Calculated properties

La<sub>3</sub>Sb<sub>2</sub>Se in P-3m1, No. 164 was studied in r²SCAN+rVV10, where its Fermi-level DOS projected onto La 5d orbitals (per eV per La atom) equals 0.49, its Fermi-level DOS projected onto La 4f orbitals (per eV per La atom) equals 0.088, its Fermi-level DOS projected onto Sb 5s orbitals (per eV per Sb atom) equals 0.002, its Fermi-level DOS projected onto Sb 5p orbitals (per eV per Sb atom) equals 0.086 and its Fermi-level DOS projected onto Se 4p orbitals (per eV per Se atom) equals 0.044.
Within r²SCAN, Hf<sub>2</sub>Al<sub>3</sub> in P4/m, No. 83 is found to have a Fermi-level DOS projected onto Hf 5d orbitals (per eV per Hf atom) of 0.79 and a Fermi-level DOS projected onto Al 3p orbitals (per eV per Al atom) of 0.19.
Within r²SCAN, Ce<sub>2</sub>Ni<sub>3</sub>Os in R-3m, No. 166 is found to have a Fermi-level DOS projected onto Ce 5d orbitals (per eV per Ce atom) of 0.50, a Fermi-level DOS projected onto Ce 4f orbitals (per eV per Ce atom) of 1.38, a Fermi-level DOS projected onto Ni 3d orbitals (per eV per Ni atom) of 0.51 and a Fermi-level DOS projected onto Os 5d orbitals (per eV per Os atom) of 0.36.
Within r²SCAN, MnCoPdAl in F-43m, No. 216 is found to have a Fermi-level DOS projected onto Mn 3d orbitals (per eV per Mn atom) of 0.22, a Fermi-level DOS projected onto Co 3d orbitals (per eV per Co atom) of 0.18, a Fermi-level DOS projected onto Pd 4d orbitals (per eV per Pd atom) of 0.088 and a Fermi-level DOS projected onto Al 3p orbitals (per eV per Al atom) of 0.22.